Calculated properties

Task: estimate the r2SCAN+rVV10 with HSE06 band edges result for Rh(001) on WO3(001) (monoclinic tungsten trioxide structure).
Answer: electron barrier 0.29 eV

Q: What does r2SCAN with HSE06 band edges give for NiBi$_2$ on a GaN (10$\bar{1}$0) substrate (remark: this method failed its lab check)?
A: The electron barrier is 1.16 eV and the hole barrier is 1.99 eV.

Task: estimate the r2SCAN+rVV10 with dielectric-dependent hybrid r2SCAN band edges result for InGaP$_2$ (112) [zincblende (110)] with a Ga$_2$AsP (112) [zincblende (110)] overlayer, coincidence cell 2 (remark: not checked against measurements).
Answer: valence offset (film less substrate) 0.19 eV and conduction offset (film less substrate) 0.13 eV

Task: estimate the r2SCAN+rVV10 with HSE06 band edges result for an Au (001) coating on CeO$_2$ (110).
Answer: electron barrier 1.40 eV

Measurements on Au on HfO2 find a Schottky barrier for electrons of 3.7 eV (film, internal photoemission).
Task: estimate the r2SCAN+rVV10 with HSE06 band edges result for an Au (001) coating on tetragonal zirconia-structured HfO$_2$ (001).
Answer: electron barrier 2.30 eV

Task: estimate the r2SCAN+rVV10 with HSE06 band edges result for the CaTiO3(010)/LiCoO2(10-14) heterojunction.
Answer: valence offset (film less substrate) -0.84 eV and conduction offset (film less substrate) -1.17 eV

Q: What does dielectric-dependent PBE0 give for a-Al$_2$Si$_2$O$_7$ on top of 4H-SiC (remark: a learned potential made the glass)?
A: The computed insulator gap is 8.555 eV.

Task: estimate the r2SCAN with HSE06 band edges result for ZrSi$_2$ on a Si (001) substrate, with Sc segregation (remark: this method failed its lab check).
Answer: electron barrier 0.38 eV and hole barrier 0.74 eV

Q: What does r2SCAN+rVV10 give for LaPd$_3$ (100) on BiCuS$_2$ (001)?
A: The shortest distance across is 2.33 Å and the interface dipole is -1.77 eV.

In the lab, the interface of GaAs with CdTe shows a valence band offset of 0.08 eV (in size, (001) face, average, CdTe(001) on GaAs(001), photoemission) and a conduction band offset of 0.13 eV (GaAs's edge is the higher, (110) face, crystalline CdTe on cleaved GaAs(110), photoemission).
Task: estimate the r2SCAN+rVV10 with HSE06 band edges result for GaAs (110) with a CdTe (110) overlayer (remark: this method missed its lab check).
Answer: valence offset (film less substrate) -0.45 eV and conduction offset (film less substrate) -0.46 eV

Task: estimate the r2SCAN+rVV10 result for a Cu (001) coating on Nb$_2$O$_5$ (100) (remark: this method failed a lab check: a work of adhesion's change between two substrates).
Answer: work of separation 1.06 J/m², work of adhesion (at most twice the metal's surface energy) 1.06 J/m² and contact angle 119 degrees

Q: What does r2SCAN+rVV10 give for PdCoO$_2$ (0001) on V$_2$O$_5$ (001) (remark: this method failed a lab check: work of separation)?
A: The work of separation is 1.44 J/m².

Q: What does HSE06 with spin–orbit coupling give for the Al$_{0.125}$Ga$_{0.875}$As$_{0.375}$P$_{0.625}$–AlAs heterointerface (substrate: GaAs(001))?
A: The electron barrier from the first layer into the second is -0.074 eV, the hole barrier from the first layer into the second is 0.329 eV, the computed first layer's gap is 1.717 eV and the computed second layer's gap is 1.971 eV.

Task: estimate the r2SCAN with HSE06 band edges result for IrSn on an AlGaN$_2$ (000$\bar{1}$) substrate (remark: this method failed its lab check).
Answer: electron barrier 2.00 eV and hole barrier 2.18 eV

Q: What does r2SCAN+rVV10 give for tetragonal ZrO$_2$ (101) on NaRhO$_2$ (0001)?
A: The work of separation is 0.52 J/m², the shortest distance across is 2.28 Å and the interface dipole is 1.05 eV.

Task: estimate the r2SCAN+rVV10 result for ThIr$_5$ (10$\bar{1}$0) on TiRu (110).
Answer: work of separation 4.52 J/m², shortest distance across 2.36 Å and contact potential 1.00 eV

Task: estimate the r2SCAN+rVV10 result for a CuPd (110) coating on PbWO$_4$ (101).
Answer: spacing 2.13 Å

Task: estimate the a dielectric-dependent hybrid with spin–orbit coupling result for KNbO3/LaGa0.5Lu0.5O3 on KTaO3(001) (remark: this method failed a lab check: barrier for electrons).
Answer: electron barrier from the first layer into the second 3.904 eV

Task: estimate the HSE06 with spin–orbit coupling result for the Ga0.3125In0.6875As–In0.5625Ga0.4375P0.5625Sb0.4375 heterointerface (substrate: Ga0.3125In0.6875As(001)).
Answer: electron barrier from the first layer into the second 0.568 eV, hole barrier from the first layer into the second -0.215 eV, computed first layer's gap 0.457 eV and computed second layer's gap 0.810 eV

Task: estimate the r2SCAN result for Lu on a GaSb (110) substrate.
Answer: interface energy -2.07 J/m²

Task: estimate the r2SCAN with HSE06 band edges result for YIn on a H-terminated diamond (001) substrate (remark: this method failed its lab check).
Answer: electron barrier 4.42 eV and hole barrier 0.88 eV

Task: estimate the r2SCAN result for Cu on a H-terminated diamond (110) substrate.
Answer: interface energy 0.78 J/m²

Task: estimate the r2SCAN with HSE06 band edges result for La4Rh3 on diamond(110) (remark: this method failed its lab check).
Answer: electron barrier 3.91 eV and hole barrier 1.39 eV

Q: What does r2SCAN+rVV10 give for Zr(0001) on SnO(001) (litharge structure) (remark: this method failed its lab check)?
A: The work of separation is 1.51 J/m², the work of adhesion (at most twice the metal's surface energy) is 1.51 J/m² and the contact angle is 103 degrees.

Q: What does r2SCAN+rVV10 with HSE06 band edges give for I4/mcm RbN3(001) on Amm2 BaTiO3(100)?
A: The valence offset (film less substrate) is 1.00 eV and the conduction offset (film less substrate) is 3.05 eV.

Task: estimate the r2SCAN+rVV10 result for HfO$_2$ (011) [Pbca] on 1L WSe$_2$ (remark: an idealized interface; this method failed its lab check).
Answer: inverse interface capacitance with frozen ions 8.5 m²/F and added equivalent oxide thickness with frozen ions 2.9 Å

Q: What does r2SCAN+rVV10 with HSE06 band edges give for Al$_4$C$_3$ (0001) with a SnS$_2$ (0001) overlayer?
A: The valence offset (film less substrate) is -1.22 eV and the conduction offset (film less substrate) is -1.08 eV.

Task: estimate the r2SCAN+rVV10 result for P63/mmc C(0001) on P63/m Ba4Ta2O9(0001) (remark: this method failed a lab check: work of separation).
Answer: work of separation 0.23 J/m²

Q: What does r2SCAN give for BaSi$_6$ on a 6H-SiC (0001) substrate?
A: The interface energy is 1.16 J/m².

Q: What does r2SCAN+rVV10 give for c-BN (100) on PdS$_2$ (001)?
A: The work of separation is 1.00 J/m², the shortest distance across is 1.84 Å and the interface dipole is -0.30 eV.

Q: What does r2SCAN+rVV10 with HSE06 band edges give for V$_3$Si (111) deposited on WSe$_2$ (0001) (remark: this method failed a lab check: a barrier's change between two metals on one substrate)?
A: The electron barrier is 0.82 eV and the hole barrier is 0.60 eV.

Task: estimate the r2SCAN with HSE06 band edges result for crystalline TaC/a-Al$_2$O$_3$, with 2 interfacial O atoms per nm² (remark: a learned potential made the glass; doubtful).
Answer: hole barrier 3.77 eV